First-principles data

Q: What does ωB97M-V/SMD//B3LYP-D4 give for cleavage of the Si–C bond in Si(CH3)3-CH3, a molecular model of low-k organosilicate glass, by the F⁻ ion in water (reactants plus 3 explicit H2O, etchant conc. 1 M, direct non-adduct route) (remark: this method missed its lab check; B3LYP-D4 and ωB97M-V disagree, so the saddle may be misplaced)?
A: The Gibbs free energy of activation ΔG‡ at 25 °C for the greatest climb from the reactants or any previously reached minimum is 193.7 kJ mol⁻¹, the lg(k/s⁻¹) per bond from Eyring theory at 25 °C and c(etchant) = 1 mol/L is -21.1 and the log10 of the bimolecular Eyring rate constant per bond (L mol⁻¹ s⁻¹, 25 °C, dilute limit) is -21.1.

Q: What does HSE06 ΔSCF on r2SCAN geometries give for the Ga-vacancy pair (GaAl–VO) in α-Al2O3 in R-3c, No. 167 (charge 0, atom: Al with 5 O at 1.85 to 1.96 Å, 1.9 Å from the defect) (remark: such values missed their lab check, which had only other elements)?
A: The Al 2p core-level shift relative to the perfect crystal is -0.11 eV.

Task: estimate the transition-state theory on r2SCAN+rVV10 result for the reaction WF6 → WF5* + F* at a full inhibitor layer of acetylacetone (enol) (bound by Hacac + NH2* → C5H7O2* + NH3; 3.4 per nm²), less one molecule per cell, on a-Si3N4 with an areal density of 4.3 per nm² for NH2 and 4.3 per nm² for NH (surface cell area 1.16 nm², p = 10 Pa) (remark: not checked against measurements; an unconfirmed saddle; its edge-sharing tetrahedra may be unusually reactive; one patch of a glass that a learned potential made; the slab has a lower form; with estimated vibrations).
Answer: log₁₀ of the Arrhenius prefactor for the surface reaction starting from the adsorbed state, in s⁻¹, at 400 °C 12.7 and log10(k/s⁻¹) from the adsorbed state at 400 °C 1.1

Task: estimate the ωB97M-V/C-PCM//B3LYP-D4 result for the aqueous cleavage of the Si-Si bond of Si(OSiH3)3-SiH3 (a cluster model of silicon under its native oxide) by water (in neat water with 3 additional explicit waters, associative route) (remark: this method missed its lab check; in ωB97M-V/SMD it lies below a neighboring minimum, so is no barrier from that side).
Answer: free energy of TS4 (2 hydrogen transfers) relative to the isolated reactants at 25 °C 89.2 kJ mol⁻¹

Q: What does r²SCAN give for an O atom (bonded to 2 In and 1 Ga; 3.62 Å from the defect) at interstitial H (charge +1; as a hydroxyl; nearest metals In at 2.5 Å, In at 2.7 Å, In at 2.7 Å, In at 2.9 Å and Ga at 2.9 Å) in amorphous In-Ga-Zn oxide (In:Ga:Zn = 3:2:1) (remark: not checked against measurements; a learned potential made the glass; without the cell's charged background, about 0.2 eV higher per unit of positive charge; with the core hole its sign may differ)?
A: The initial-state oxygen 1s core-electron binding energy minus its mean value in the film without defects is 0.12 eV and the initial-state O 1s core-level shift (CLS) from the same atom's binding energy in the pristine structure is 0.01 eV.

Q: What does DD-PBE0 on HSE06 geometries give for a substitutional Co dopant (CoSi) in Si (charge -1, spin 1, about Cs symmetry, nucleus: Si with 4 Si at 2.34 to 2.36 Å, 3.9 Å from the atom with the most spin) (remark: the isotropic part lacks core polarization)?
A: The isotropic HFCC of ²⁹Si is -10.1 MHz and the ²⁹Si anisotropic hyperfine parameter b (with A∥ = a + 2b) is -1.54 MHz.

Task: estimate the scalar-relativistic ωB97M-V result for a free pair of neutral chromium and barium atoms (lowest-lying state found, measured from the free-atom dissociation limit) (remark: not checked against measurements).
Answer: energy relative to the separated atoms at R = 0.3 Å 8315.9 eV, energy relative to the separated atoms at R = 0.35 Å 5622.1 eV, energy relative to the separated atoms at R = 0.4 Å 3961.4 eV, energy relative to the separated atoms at R = 0.45 Å 2845.0 eV, energy relative to the separated atoms at R = 0.5 Å 2042.7 eV and energy relative to the separated atoms at R = 0.6 Å 1100.8 eV

Task: estimate the r²SCAN result for wz-GaN with a cation-site Sc concentration of 58.3% (fully relaxed, single Sc28Ga20N48 SQS) (remark: the same calculation in r2SCAN+rVV10 missed its lab check).
Answer: electronic dielectric constant in the basal plane 5.98 and εzz^∞ (z ∥ c) 6.27

Q: What does rev-vdW-DF2 give for the cyclo-CH2CH2CH2CH2CH2CH2 adsorption structure on Co(0001)?
A: The internal C-C bond length of the adsorbate is 1.53 Å.

Q: What does r2SCAN+rVV10 give for boron-doped Al0.75Sc0.25N, hexagonal BN-like polymorph with planarity enforced, 8.33% cation-site doping (in-plane lattice fixed to that of wurtzite (0001) at -2% biaxial strain, one Al32Sc12B4N48 special quasirandom structure) (remark: not checked against measurements)?
A: The unit-cell edge length a is 3.142 Å and the unit-cell parameter c is 4.689 Å.

Task: estimate the PBE0-D3(BJ) result for the gas-phase reaction In(OH)2 → In(OH) + OH (remark: not checked against measurements).
Answer: DH_298 (bond dissociation enthalpy) 173.2 kJ mol⁻¹ and ΔrS(298 K, 1 bar) 133 J/(mol K)

Q: What does rev-vdW-DF2 on r2SCAN+rVV10 geometries give for single Ag atom on suspended pristine single-layer 1H-WSe2, 2% biaxial tension applied (remark: the same calculation in r2SCAN+rVV10 missed its lab check)?
A: The E_bind at the most favourable binding site, free-atom reference, positive when bound is 0.59 eV and the energy at the penetration transition state, referenced to the free atom is 2.91 eV.

Q: What does r2SCAN ΔSCF on r2SCAN+rVV10 geometries give for a surface Ru atom (bonded to 9 Ru, and to Hf of the adsorbate; level with the adsorbate-free surface's top heavy atom; one of 2 alike) beside reacted HfCp2Cl2 (split into C10H10ClHf (on Ru) and Cl (on Ru)) on pristine ruthenium (0001) substrate (surface coverage 0.99 nm⁻²) (remark: its lab check passed, but had no case like this; other products may be lower)?
A: The Ru 3d5/2 XPS peak position on a Fermi-referenced binding-energy scale calibrated with one measured line is 279.52 eV, the Ru 3d5/2 relative binding energy (substrate line set to zero) is -0.48 eV, the ΔBE_initial(Ru 3d5/2) vs. substrate peak is -0.49 eV and the final-state contribution to the Ru 3d5/2 core-level shift relative to the substrate peak is 0.01 eV.

Task: estimate the r2SCAN+rVV10 result for bis(ethylcyclopentadienyl)ruthenium adsorbed on a full inhibitor layer of butylphosphonic acid (bound by BuPO3H2 → PC4H10O3* + ½ H2; 5.4 per nm²) on bare Cu(111) (1.48 nm² cell) (remark: not checked against measurements).
Answer: energy of molecular adsorption, with negative values meaning bound -0.60 eV

Q: What does r2SCAN-D4//ωB97X-D3(BJ) give for the gas-phase ion-pair formation e⁻ + Ge(OH)(dmap) → Ge(OH)⁻ + dmap⁺ (rearranged) + e⁻ (dmap: 1-dimethylamino-2-propoxo) (remark: not checked against measurements)?
A: The thermochemical threshold at 0 K is 8.54 eV.

Task: estimate the r2SCAN ΔSCF on r2SCAN+rVV10 geometries result for a surface W atom (bonded to H and 10 W, and to C and Pt of the adsorbate; 0.1 Å above the adsorbate-free surface's top heavy atom) beside reacted Pt(MeCp)Me3 (split into C8H13Pt (on W) and CH3 (on W)) on bare W(110) (coverage 0.88 per nm²) (remark: its lab check passed, but had no case like this; other products may be lower).
Answer: W 4f7/2 XPS peak position on a Fermi-referenced binding-energy scale calibrated with one measured line 31.35 eV, W 4f7/2 relative binding energy (substrate line set to zero) -0.05 eV, ΔBE_initial(W 4f7/2) vs. substrate peak 0.09 eV and final-state contribution to the W 4f7/2 core-level shift relative to the substrate peak -0.14 eV

Q: What does LAK on r2SCAN geometries give for an O atom (bonded to 1 In and 2 Ga; to 1 In and 3 Ga without the defect; 2.55 Å from the defect) at interstitial H (charge -1; as H on metal; nearest metals Zn at 1.6 Å, Ga at 1.8 Å, In at 3.1 Å, Ga at 3.2 Å and Ga at 3.2 Å) in amorphous In-Ga-Zn-O (In:Ga:Zn = 1:2:1) (remark: such values missed their lab check; a learned potential made the glass; usually not the lowest form at this charge)?
A: The ¹⁷O quadrupole coupling C_Q (eQV_zz/h) is 4.16 MHz.

Task: estimate the DD-RSH-CAM result for a Fe dopant on a Ga site (FeGa) in GaAl7N8 in Cm, No. 8 (ordered phase of the alloy).
Answer: shortest Fe–N separation, defect charge +1 1.92 Å, off-center distance of the Fe dopant, charge state +1 0.05 Å, shortest Fe–N separation, defect charge 0 1.96 Å, off-center distance of the Fe dopant, charge state 0 0.01 Å, shortest Fe–N separation, defect charge -1 2.04 Å and off-center distance of the Fe dopant, charge state -1 0.02 Å

Q: What does DD-PBE0 give for nitrogen incorporated in place of oxygen in the amorphous InGaZnO4 network (on a threefold O site with Ga (1.89, 1.89 Å) and In (2.20 Å) neighbors in the defect-free host, Fermi energy at the conduction band edge, with respect to ½N2 and ½O2) (remark: a learned potential made the glass; not checked against measurements, and a related check on crystals missed; a single hole may be bound too weakly; one site in one model)?
A: The E_form, charge state 0 is 4.44 eV.

Q: What does r²SCAN give for an In atom (bonded to 4 O; to 5 O without the defect; 3.55 Å from the defect) at interstitial H (charge -1; as a hydroxyl; nearest metals Zn at 2.4 Å, Zn at 2.5 Å, In at 2.7 Å, In at 2.7 Å and In at 3.5 Å) in amorphous In-Zn-O with In:Zn = 5:1 (remark: not checked against measurements; a learned potential made the glass; it may ionize in a larger cell; metals trap two of the electrons, and in HSE06 such forms are almost never as stable as charge +1; includes a lasting rearrangement of the glass; without the cell's charged background, about 0.2 eV higher per unit of positive charge; with the core hole its sign may differ)?
A: The initial-state indium 1s core-electron binding energy minus its mean value in the film without defects is -0.20 eV and the initial-state In 1s core-level shift (CLS) from the same atom's binding energy in the pristine structure is 0.32 eV.

Q: What does RPBE//rev-vdW-DF2 give for the reaction Ni(EtCp)2* → Ni(cyclo[C(CHCH3)CHCHCHCH])(EtCp)* + H* on Al/Ni-terminated NiAl(110) precovered with 12.2 Al per nm² (supercell area of 1.64 nm²) (remark: it binds differently on the clean surface)?
A: The transition-state energy relative to that on the clean surface, both referenced to the gas phase is -0.24 eV.

Task: estimate the ωB97M-V/SMD//B3LYP-D4 result for the third intermediate in the aqueous cleavage of the Zr-O bond of ZrF3-OZr(OH)3 (a cluster model of ZrO2) by H3PO4 (3 further explicit waters, etchant at 1 mol/L, a path on which the metal first binds the new group; at this point: with the bond whole and a new group other than water on the metal).
Answer: WBI(Zr–O_leaving) 0.48, partial charge on the central Zr from IAO population analysis 1.87 e and IAO charge on the leaving O -0.82 e

Task: estimate the r²SCAN result for polar orthorhombic Hf0.5Zr0.5O2 with both Sn substitution (6.25% of cation sites) and uncompensated O-site vacancies (3.12% of O sites) (zero stress, single Hf15Zr15Sn2O62 SQS cell, homogeneous polarization switching with polar and spacer layers interchanged) (remark: not checked against measurements).
Answer: energy barrier to polarisation reversal, ΔEb 63.6 meV per formula unit, E_reversed − E_initial (dopants fixed in place) 40.6 meV per formula unit and half the switched polarization along c 45.9 μC/cm2

Q: What does PBE0-D3(BJ)//ωB97X-D3(BJ) give for the gas-phase dissociative ionization e⁻ + Se(NMe2) → Se⁺ + NMe2 + 2 e⁻ (remark: not checked against measurements)?
A: The thermochemical threshold at 0 K is 12.24 eV.

Q: What does ωB97M-V//ωB97X-D3(BJ) give for the gas-phase dissociative electron attachment e⁻ + ZnH(SiMe3) → ZnH + SiMe3⁻ (remark: not checked against measurements)?
A: The thermochemical threshold at 0 K is 2.01 eV.

Task: estimate the r²SCAN result for P replacing Al at the Σ5 (310) symmetric tilt boundary about [001] in the θ phase CuAl2 (substitutional at an Al site 3.5 Å from the GB plane, one solute per 0.91 nm²) (remark: not checked against measurements).
Answer: energy of the segregated solute minus that of the solute on a substitutional site in bulk CuAl2 -0.06 eV

Q: What does r2SCAN+rVV10 give for TiN(100) slab, initially bare, with Br surface coverage of 5.6 atoms per square nanometre (0.71 nm² supercell)?
A: The average Bader charge on added Br atoms coordinated to 1 Ti is -0.52 e and the mean Br-Ti bond length for added Br bonded to 1 Ti is 2.399 Å.

Task: estimate the PBEsol ΔSCF on r2SCAN+rVV10 geometries result for an O atom (bonded to C, and to 3 Mo of the surface) of intact adsorbed hexafluoroacetylacetone (enol) on 0.5 ML O(3-fold hollow)/Mo(110)-(2×1) (surface coverage 0.89 nm⁻²) (remark: not checked against measurements; at best metastable, as a reacted form is lower).
Answer: core-level O 1s binding-energy shift (relative to O bonded to C in gaseous Hhfac, after adding the adsorbate-free surface's work function) -1.40 eV

Task: estimate the scalar-relativistic r2SCAN result for a free pair of neutral neon and antimony atoms (best candidate found for the electronic ground state).
Answer: highest occupied molecular orbital (HOMO) energy at r = 0.2 Å -2.51 eV, highest occupied molecular orbital (HOMO) energy at r = 0.25 Å -2.69 eV, highest occupied molecular orbital (HOMO) energy at r = 0.3 Å -3.46 eV, highest occupied molecular orbital (HOMO) energy at r = 0.35 Å -5.20 eV, highest occupied molecular orbital (HOMO) energy at r = 0.4 Å -5.70 eV and highest occupied molecular orbital (HOMO) energy at r = 0.45 Å -5.19 eV

Q: What does r²SCAN give for Ga-doped SiGe (F-43m, 3.7×10²⁰ cm⁻³, 1.56% of Si sites substituted) (ordered alloy, neutral dopants in a periodic supercell, undoped r2SCAN lattice parameters, without SOC) (remark: not checked against measurements)?
A: The VBM shift upon doping, with host-core alignment is 0.069 eV, the spectral weight retained by the valence band edge is 96 %, the projection of the VBM state onto Ga is 2.4 %, the host-core-aligned shift of the conduction band minimum (CBM) with doping is 0.029 eV, the conduction-band-edge spectral weight after doping is 99 % and the CBM weight on Ga is 0.4 %.

Q: What does LDA give for polar orthorhombic (Pca21) Hf0.5Zr0.5O2 with Dy on 6.25% of the cation sites and compensating vacancies on 1.56% of the O sites (stress-free, one quasi-random Hf15Zr15Dy2O63 cell, uniform polarization reversal through the tetragonal structure) (remark: not checked against measurements)?
A: The energy barrier to polarisation reversal, ΔEb is 40.0 meV per formula unit, the E_reversed − E_initial (dopants fixed in place) is 15.8 meV per formula unit and the half the switched polarization along c is 51.3 μC/cm2.

Q: What does r2SCAN with semicore states give for a Zn atom (bonded to 4 O at 1.93 to 2.11 Å) in amorphous In-Ga-Zn-O (In:Ga:Zn = 5:1:3) (non-defective cell, melt-quench realization 2) (remark: such values missed their lab check; a learned potential made the glass)?
A: The ⁶⁷Zn quadrupole coupling constant (C_Q) is 31.1 MHz.